DFT results

Crystal & Symmetry & Functional & Result \\
\hline
CaLaFeSbO6 & P1 & r2SCAN+U & La 5d orbital occupancy per atom 1.2; normalized first moment of the occupied La 5d projected density of states about the VBM -4.22 eV; La 4f orbital occupancy per atom 0.2; normalized first moment of the occupied La 4f projected density of states about the VBM -3.29 eV; Fe 3d orbital occupancy per atom 6.2; normalized first moment of the occupied Fe 3d projected density of states about the VBM -3.41 eV \\
C$_4$H$_8$ClNO$_2$S & P2$_1$/c & r2SCAN+rVV10 & C 2p orbital occupancy per atom 2.7; normalized first moment of the occupied C 2p projected density of states about the VBM -4.97 eV; H 1s orbital occupancy per atom 0.5; normalized first moment of the occupied H 1s projected density of states about the VBM -5.86 eV; O 2p orbital occupancy per atom 4.8; normalized first moment of the occupied O 2p projected density of states about the VBM -4.36 eV \\
Mn$_2$CoBr$_6$ & C2/m & r2SCAN+U+rVV10 & Co 3d orbital occupancy per atom 7.3; normalized first moment of the occupied Co 3d projected density of states about the VBM -3.77 eV; Mn 3d orbital occupancy per atom 5.2; normalized first moment of the occupied Mn 3d projected density of states about the VBM -3.25 eV; Br 4p orbital occupancy per atom 5.6; normalized first moment of the occupied Br 4p projected density of states about the VBM -2.14 eV \\
Co$_3$FeSb$_{12}$ & R$\bar{3}$ & r2SCAN & Fe 3d orbital occupancy per atom 7.0; iron 3d band centre (filled states only, Fermi level at zero) -1.89 eV; Co 3d orbital occupancy per atom 8.0; cobalt 3d band centre (filled states only, Fermi level at zero) -1.72 eV; Sb 5s orbital occupancy per atom 1.7; antimony 5s band centre (filled states only, Fermi level at zero) -9.29 eV \\